Simulation summary

- an N vacancy near the interface of Si2N2O on Si(001), 1.4 Å into the amorphous Si2N2O from interface 1, total charge +1, reaction: among the atoms of the N vacancy + H2, a step that breaks N-Si, Si-Si and H-H and forms Si-H and Si-H: HISS (remark: one path at one site in one model; a more direct path may be much lower; not checked against measurements) E_a (forward) 1.18 eV, back-reaction barrier, E_b,rev 1.40 eV
- near-interface Si dangling bond with three Si neighbours in HfO2/SiO2/Si(001), 0.6 Å into the Si from interface 4, the lower (001) face of Si against SiO2, total charge 0, reaction: Si-H → bare Si + H on a nearby anion: r2SCAN (remark: one path at one site in one model; the same calculation in HSE06 missed its lab check) E_a (forward) 2.28 eV
- threefold-coordinated C atom on a top-layer Si site (three C neighbors, one dangling bond) near the polar 4H-SiC/SiO2 interface in model 4, 0.9 Å into the 4H-SiC from interface 1, the Si face, (0001), of 4H-SiC against SiO2, total charge 0, reaction: C• + H2S → C-SH + H: r2SCAN+rVV10 (remark: one path at one site in one model; the released atom ends up bonded, not free; not checked against measurements) E_a (forward) 1.00 eV, back-reaction barrier, E_b,rev 2.27 eV, energy of reaction (final minus initial state) -1.27 eV
- trivalent silicon defect bonded to three oxygen atoms near the boundary between nitrided SiO2 and (001) silicon, 5.8 Å into the amorphous SiO2 from interface 1, total charge 0, reaction: Si-H → bare Si + H on a nearby anion: RPBE (remark: one path at one site in one model; the same calculation in HSE06 missed its lab check) E_a (forward) 3.41 eV, back-reaction barrier, E_b,rev 1.05 eV, energy of reaction (final minus initial state) 2.35 eV
- SiO2 on pseudomorphic Si0.75Ge0.25(001) with the in-plane lattice constant of Si, Si dangling bond (backed by two Si and one Ge, a centre of the Pb family) near the interface, 0.9 Å into the Si0.75Ge0.25 from interface 1, total charge 0, reaction: Si• + HF → Si-F + H: r2SCAN+rVV10 (remark: one path at one site in one model; the released atom ends up bonded, not free; not checked against measurements) E_a (forward) 1.44 eV
- a Si dangling bond (backed by three C) near the interface of Al2O3 on 4H-SiC(0001), 0.8 Å into the 4H-SiC from interface 1, the Si face, (0001), of 4H-SiC against Al2O3, total charge +1, reaction: Si-H + H on an anion → bare Si + H2: r2SCAN (remark: one path at one site in one model; the same calculation in HSE06 missed its lab check) E_a (forward) 1.56 eV, back-reaction barrier, E_b,rev 0.04 eV, energy of reaction (final minus initial state) 1.52 eV
- an O vacancy near the interface of amorphous SiO2 on amorphous InGaZnO4 (model 2), 1.2 Å into the amorphous InGaZnO4 from interface 1, total charge 0, reaction: the O vacancy + H2 → 2 H on its cations: r2SCAN (remark: one path at one site in one model; not checked against measurements) E_a (forward) 1.09 eV
- Ga dangling bond with two As and one O back-bond near the Al2O3/Ga-terminated GaAs(001) interface, 0.8 Å into the GaAs from interface 1, the upper cation-terminated (001) face of GaAs against Al2O3, total charge 0, reaction: Ga• + HF → Ga-F + H: r2SCAN+rVV10 (remark: one path at one site in one model; the released atom ends up bonded, not free; the start is hardly a minimum; not checked against measurements) E_a (forward) 0.00 eV
- oxygen vacancy near the interface between a HfO2/SiO2 stack and Si0.75Ge0.25(001) strained to the silicon lattice, 0.7 Å into the amorphous SiO2 from interface 1, the upper (001) face of Si0.75Ge0.25 against SiO2, total charge 0, reaction: Si-Si + H2 → Si-H + H-Si: HISS (remark: one path at one site in one model; the reactants have a lower arrangement; not checked against measurements) E_a (forward) 1.32 eV, energy of reaction (final minus initial state) -1.35 eV
- Si dangling bond with two Si and one O back bonds near the Si(001)/HfO2 interface, 0.6 Å into the Si from interface 2, the lower (001) face of Si against HfO2, total charge 0, reaction: Si-H + H′2 → Si-H′ + HH′: r2SCAN+rVV10 (remark: one path at one site in one model; the reactants have a lower arrangement; the same calculation in HSE06 missed its lab check) E_a (forward) 1.65 eV
- dangling bond on an N atom bonded to three Ga, near the Al2O3–GaN(0001) interface, 1.1 Å into the GaN from interface 2, the N face, (000-1), of GaN against Al2O3, total charge 0, reaction: N-H + H′2 → N-H′ + HH′: r2SCAN+rVV10 (remark: one path at one site in one model; not checked against measurements) E_a (forward) 1.84 eV, back-reaction barrier, E_b,rev 1.84 eV, energy of reaction (final minus initial state) 0.00 eV
- As_2O≡Ga• centre near the interface of Al2O3 on cation-terminated In0.5Ga0.5As(001), 0.5 Å into the In0.5Ga0.5As from interface 2, the lower cation-terminated (001) face of In0.5Ga0.5As against Al2O3, total charge +1, reaction: Ga-H + H on an anion → bare Ga + H2: r2SCAN (remark: one path at one site in one model; not checked against measurements) E_a (forward) 0.79 eV, back-reaction barrier, E_b,rev 0.28 eV, energy of reaction (final minus initial state) 0.51 eV